## Mg3Pb3P2TeO14 (space group P321), N substituting for O (site 3 of 3), 1 in 28
r2SCAN+rVV10 results
net spin magnetic moment per cell: 1 μ_B
maximum local spin moment: 0.541 μ_B